Simulation summary

O vacancy with 2 added H near the a-SiO2/a-InGaZnO4 interface (model 2), a-SiO2 side of interface 2, d = 0.5 Å / DFT (r2SCAN) (remark: one site in one model; includes a wider rearrangement of the stack; not checked against measurements) / energy released on binding 2 free H atoms at constant charge +2 6.66 eV / −ΔE for the capture of 2 free H atoms, EF at the CBM of a-InGaZnO4 6.66 eV
arsenic triselenide (C2/m), interstitial W (W_i) / DD-RSH-CAM (remark: a lower state may be missing; a charge may not be stable; this method missed its lab check on levels) / zero-phonon transition energy for hole capture by the q = +1 defect 0.55 eV / relaxation energy E_rel (hole capture, initial charge +1) 0.42 eV / average phonon energy for hole capture in charge state +1 11 meV / lower bound on the HR factor for hole capture at charge +1 39.3 / classical hole capture barrier (q = +1) 0.01 eV
CH3CH2OH adsorbed on Rh(111) / optB88-vdW//rev-vdW-DF2 (remark: the same calculation in rev-vdW-DF2 missed its lab check) / adsorption energy E_ads (negative = bound) -0.81 eV / formation energy w.r.t. CH4(g) + H2O(g) + H2(g) 0.84 eV
wurtzite polymorph of AlN with P substituting for 4.17 of every 100 anions, Al48P2N46 cell at its equilibrium lattice parameters / hybrid DFT (HSE06) / vL along c at constant D 11.06 km/s
amorphous In-Ga-Zn-O (In:Ga:Zn = 1:2:1), 15 O atoms (those within 4 Å of the defect) at an O vacancy holding one H (charge -1; as H on metal; the missing O was bonded to 1 In, 2 Ga and 1 Zn; nearest metals Ga at 1.6 Å, In at 1.8 Å, Ga at 2.1 Å, Zn at 2.6 Å and Zn at 3.6 Å) / DFT (r2SCAN) (remark: not checked against measurements; a learned potential made the glass; metals trap two of the electrons, and in HSE06 such forms are almost never as stable as charge +1; without the cell's charged background, about 0.2 eV higher per unit of positive charge) / initial-state contribution to the mean oxygen 1s binding-energy shift from the same atoms in the absence of the defect -0.13 eV
a-InGaZnO4 (low density, 5.24 g/cc), Zn atom (bonded to 3 O at 1.86 to 1.93 Å), defect-free, melt-quenched sample 1 / DFT (r2SCAN) (remark: such values missed their lab check; a learned potential made the glass) / ⁶⁷Zn C_Q 50.1 MHz / EFG tensor asymmetry 0.44
gaseous C2HF3, name: trifluoroethylene / binary-encounter-Bethe (BEB) theory on Hartree-Fock orbitals with an ωB97M-V threshold (remark: not checked against measurements) / electron ionization (EI) cross-section peak energy 111 eV
hexagonal wurtzite AlN containing lanthanum on 8.33% of cation sites, arranged as whole columns along [0001], Al44La4N48 cell at its equilibrium lattice parameters / hybrid DFT (HSE06) (remark: the same calculation in r2SCAN+rVV10 missed its lab check) / high-frequency relative permittivity ε∞ perpendicular to c 4.54 / out-of-plane optical dielectric constant (parallel to c) 4.60
amorphous Ta2O5 with 4.7×10¹⁴ OH/cm², reaction O-H* + MoO2Cl2 → O-MoO2Cl* + HCl at a full inhibitor layer of butanethiol (bound by BuSH + OH* → C4H9S* + H2O; 3.1 per nm²), less one molecule per cell,, 1.27 nm² supercell / HSE06-D3(BJ)//r2SCAN+rVV10 (remark: not checked against measurements; one patch of a glass that a learned potential made; the slab has a lower form) / energy change of reaction from isolated reactants to adsorbed products -0.80 eV
Si-terminated bare CoSi2(111) surface (outermost trilayer Si-Co-Si), C atom (bonded to 3 H and Si; one of 3 alike) of intact adsorbed SiMe3(OH), adsorbate coverage of 0.91 per nm² / r2SCAN on r2SCAN+rVV10 geometries / Bader charge on C in the ground state -0.76 e / difference between the highest and lowest initial-state C 1s shifts of like atoms 0.27 eV
Pca2₁ Hf0.5Zr0.5O2 with 9.38% Cd on cation sites, compensated by vacancies on 4.69% of O sites, stress-free, one Zr15Hf14Cd3O61 SQS, homogeneous ferroelectric reversal, oxygen shifting across the cation planes via the Pbcm phase / DFT (PBEsol) (remark: not checked against measurements; the polar phase is strongly distorted; a more distorted form of the stress-free polar phase is lower) / ΔEsw (switching barrier) 178.9 meV per formula unit / ΔE between final and initial polarization states, E_final − E_initial, with dopants kept on their original sites 47.8 meV per formula unit / Ps = ΔP/2 along the c axis 71.7 μC/cm2
electron-impact ion-pair formation from gas-phase (COF)2 giving OCFCO⁺ and F⁻, parent molecule: oxalyl fluoride / B2GP-PLYP-D3(BJ)//ωB97X-D3(BJ) (remark: not checked against measurements) / thermodynamic threshold (T = 0 K) 10.25 eV
gas-phase dissociative electron attachment e⁻ + BH(NMe2)2 → BH(NMe2) + NMe2⁻ / B2GP-PLYP-D3(BJ)//ωB97X-D3(BJ) (remark: not checked against measurements) / thermodynamic threshold (T = 0 K) 4.29 eV
fluorinated wz-ZnO(10-10), 11.9 F nm⁻², ligand transfer F* + GeCl4 → Cl* + GeFCl3, which hands Cl to a top Zn atom (originally bonded to 4 F and 1 O), 1.34 nm² surface cell / transition-state theory on ωB97M-V//r2SCAN+rVV10 (remark: r2SCAN+rVV10 missed its lab check on barriers; the surface is metastable, as it has a lower form) / log10 of the rate per empty site in s⁻¹ for gas-phase reactant at 1 Torr crossing the barrier at 150 °C 0.2 / log10 of the rate per empty site in s⁻¹ for gas-phase reactant at 1 Torr crossing the barrier at 250 °C 0.4 / log10 of the rate per empty site in s⁻¹ for gas-phase reactant at 1 Torr crossing the barrier at 350 °C 0.5 / lg(k/s⁻¹) at 150 °C, reactant already adsorbed 5.3 / lg(k/s⁻¹) at 250 °C, reactant already adsorbed 6.6 / lg(k/s⁻¹) at 350 °C, reactant already adsorbed 7.4
rock salt-type Al0.67Sc0.33N:Gd (2.08% of cations), zero stress, one Al31Sc16GdN48 special quasirandom structure (SQS) / HSE06 on r2SCAN+rVV10 geometries (remark: this method missed its lab check; 4f levels left out) / calculated band gap (counting any defect levels) 2.25 eV
gas-phase reaction Hf(CH3O)(MeCp)2(CH3) + SiH(NH2)3 → HfH(CH3O)(MeCp)2 + Si(CH3)(NH2)3, second reactant: a molecular model of a hydride on nitride; surface modeled: silicon nitride / PBE0-D3(BJ)//ωB97X-D3(BJ) (remark: not checked against measurements) / activation enthalpy ΔH‡ at 298 K for the singlet pathway from isolated reactants 79.7 kJ mol⁻¹